Calculations on La6Ge2Bi3Te (C2/m) with r2SCAN+rVV10 yield a states at the Fermi level per eV per atom of its element (La 5d) of 0.30, a states at the Fermi level per eV per atom of its element (La 4f) of 0.086, a states at the Fermi level per eV per atom of its element (Ge 4s) of 0.003, a states at the Fermi level per eV per atom of its element (Ge 4p) of 0.95, a states at the Fermi level per eV per atom of its element (Bi 6s) of 0.003 and a states at the Fermi level per eV per atom of its element (Bi 6p) of 0.45.
With DFT (r2SCAN), we obtain for Ca4IrIn (C2/c) a states at the Fermi level per eV per atom of its element (Ca 3d) of 0.25, a states at the Fermi level per eV per atom of its element (Ir 5d) of 0.16, a states at the Fermi level per eV per atom of its element (In 5s) of 0.020 and a states at the Fermi level per eV per atom of its element (In 5p) of 0.57.
Calculations on Ir2Zr3Sc (Pmc2_1, orthorhombic) with DFT (r2SCAN) yield a states at the Fermi level per eV per atom of its element (Sc 3d) of 0.74, a states at the Fermi level per eV per atom of its element (Zr 4d) of 0.86 and a states at the Fermi level per eV per atom of its element (Ir 5d) of 0.23.
With DFT (r2SCAN), we obtain for InZr4Mg (Cmmm, orthorhombic) a states at the Fermi level per eV per atom of its element (Zr 4d) of 0.93, a states at the Fermi level per eV per atom of its element (In 5s) of 0.033 and a states at the Fermi level per eV per atom of its element (In 5p) of 0.71.
Calculations on La3Ag8Zn3 (C2/m) with DFT (r2SCAN) yield a states at the Fermi level per eV per atom of its element (La 5d) of 1.28, a states at the Fermi level per eV per atom of its element (La 4f) of 0.13, a states at the Fermi level per eV per atom of its element (Ag 4d) of 0.045 and a states at the Fermi level per eV per atom of its element (Zn 3d) of 0.007.
Calculations on WMo5 (C2/m) with DFT (r2SCAN) yield a states at the Fermi level per eV per atom of its element (W 5d) of 0.39 and a states at the Fermi level per eV per atom of its element (Mo 4d) of 0.46.
With DFT (r2SCAN), we obtain for AuPd7Sb2 (I4/mmm, tetragonal) a states at the Fermi level per eV per atom of its element (Pd 4d) of 0.25, a states at the Fermi level per eV per atom of its element (Au 5d) of 0.20, a states at the Fermi level per eV per atom of its element (Sb 5s) of 0.059 and a states at the Fermi level per eV per atom of its element (Sb 5p) of 0.42.
With DFT (r2SCAN), we obtain for SnAu4Ag (C2/m, monoclinic) a states at the Fermi level per eV per atom of its element (Ag 4d) of 0.060, a states at the Fermi level per eV per atom of its element (Au 5d) of 0.081, a states at the Fermi level per eV per atom of its element (Sn 5s) of 0.13 and a states at the Fermi level per eV per atom of its element (Sn 5p) of 0.48.
Calculations on Cu2La2AsO2Se (P4mm, tetragonal) with DFT (r2SCAN) yield a states at the Fermi level per eV per atom of its element (La 5d) of 0.044, a states at the Fermi level per eV per atom of its element (La 4f) of 0.019, a states at the Fermi level per eV per atom of its element (Cu 3d) of 0.25, a states at the Fermi level per eV per atom of its element (As 4s) of 0.015, a states at the Fermi level per eV per atom of its element (As 4p) of 0.72 and a states at the Fermi level per eV per atom of its element (O 2p) of 0.018.
With DFT (r2SCAN), we obtain for GaNi2Sc2 (C2/c, monoclinic) a states at the Fermi level per eV per atom of its element (Sc 3d) of 0.73, a states at the Fermi level per eV per atom of its element (Ni 3d) of 0.39, a states at the Fermi level per eV per atom of its element (Ga 4s) of 0.019 and a states at the Fermi level per eV per atom of its element (Ga 4p) of 0.55.
Calculations on BaSrPd2Al4 (Amm2) with DFT (r2SCAN) yield a states at the Fermi level per eV per atom of its element (Ba 5d) of 0.56, a states at the Fermi level per eV per atom of its element (Sr 4d) of 0.44, a states at the Fermi level per eV per atom of its element (Pd 4d) of 0.15 and a states at the Fermi level per eV per atom of its element (Al 3p) of 0.42.
With DFT (r2SCAN), we obtain for Zr7Hf2 (P-62m, hexagonal) a states at the Fermi level per eV per atom of its element (Hf 5d) of 0.53 and a states at the Fermi level per eV per atom of its element (Zr 4d) of 1.07.
Calculations on Ba2CuAl4Si3 (P-4m2) with DFT (r2SCAN) yield a states at the Fermi level per eV per atom of its element (Ba 5d) of 0.34, a states at the Fermi level per eV per atom of its element (Cu 3d) of 0.068, a states at the Fermi level per eV per atom of its element (Al 3p) of 0.23 and a states at the Fermi level per eV per atom of its element (Si 3p) of 0.11.
Calculations on Bi2Au15Ca2 (R-3m, rhombohedral) with DFT (r2SCAN) yield a states at the Fermi level per eV per atom of its element (Ca 3d) of 0.25, a states at the Fermi level per eV per atom of its element (Au 5d) of 0.092, a states at the Fermi level per eV per atom of its element (Bi 6s) of 0.045 and a states at the Fermi level per eV per atom of its element (Bi 6p) of 0.58.
With DFT (r2SCAN), we obtain for Sr2EuPtO6 (P21/c) a states at the Fermi level per eV per atom of its element (Sr 4d) of 0.059, a states at the Fermi level per eV per atom of its element (Eu 5d) of 0.033, a states at the Fermi level per eV per atom of its element (Eu 4f) of 1.05, a states at the Fermi level per eV per atom of its element (Pt 5d) of 1.37 and a states at the Fermi level per eV per atom of its element (O 2p) of 0.38.
With DFT (r2SCAN), we obtain for Pd8TaMg2 (C2/m, monoclinic) a states at the Fermi level per eV per atom of its element (Ta 5d) of 1.11 and a states at the Fermi level per eV per atom of its element (Pd 4d) of 0.30.
Calculations on Zn2Na11O8 (Pmm2, orthorhombic) with DFT (r2SCAN) yield a states at the Fermi level per eV per atom of its element (Zn 3d) of 0.40 and a states at the Fermi level per eV per atom of its element (O 2p) of 0.75.
Calculations on InTiZr3 (Cmcm, orthorhombic) with DFT (r2SCAN) yield a states at the Fermi level per eV per atom of its element (Zr 4d) of 1.02, a states at the Fermi level per eV per atom of its element (Ti 3d) of 0.84, a states at the Fermi level per eV per atom of its element (In 5s) of 0.022 and a states at the Fermi level per eV per atom of its element (In 5p) of 0.29.
Calculations on Sr2In2Bi3 (C2/m) with r2SCAN+rVV10 yield a states at the Fermi level per eV per atom of its element (Sr 4d) of 0.11, a states at the Fermi level per eV per atom of its element (In 5s) of 0.11, a states at the Fermi level per eV per atom of its element (In 5p) of 0.095, a states at the Fermi level per eV per atom of its element (Bi 6s) of 0.019 and a states at the Fermi level per eV per atom of its element (Bi 6p) of 0.19.
With DFT (r2SCAN), we obtain for NiZrP (P-6m2, hexagonal) a states at the Fermi level per eV per atom of its element (Zr 4d) of 1.09, a states at the Fermi level per eV per atom of its element (Ni 3d) of 0.47 and a states at the Fermi level per eV per atom of its element (P 3p) of 0.083.
Calculations on La2Ir3ZnGe4 (P-4m2) with DFT (r2SCAN) yield a states at the Fermi level per eV per atom of its element (La 5d) of 0.64, a states at the Fermi level per eV per atom of its element (La 4f) of 0.093, a states at the Fermi level per eV per atom of its element (Ir 5d) of 0.66, a states at the Fermi level per eV per atom of its element (Zn 3d) of 0.019, a states at the Fermi level per eV per atom of its element (Ge 4s) of 0.030 and a states at the Fermi level per eV per atom of its element (Ge 4p) of 0.40.
With DFT (r2SCAN), we obtain for Zr2CaN3 (Immm, orthorhombic) a states at the Fermi level per eV per atom of its element (Ca 3d) of 0.67, a states at the Fermi level per eV per atom of its element (Zr 4d) of 0.87 and a states at the Fermi level per eV per atom of its element (N 2p) of 0.066.
Calculations on Ca3Al2Si2 (Immm) with DFT (r2SCAN) yield a states at the Fermi level per eV per atom of its element (Ca 3d) of 0.27, a states at the Fermi level per eV per atom of its element (Al 3p) of 0.22 and a states at the Fermi level per eV per atom of its element (Si 3p) of 0.13.
With DFT (r2SCAN), we obtain for Rh3S4 (Fd-3m, cubic) a states at the Fermi level per eV per atom of its element (Rh 4d) of 0.43 and a states at the Fermi level per eV per atom of its element (S 3p) of 0.22.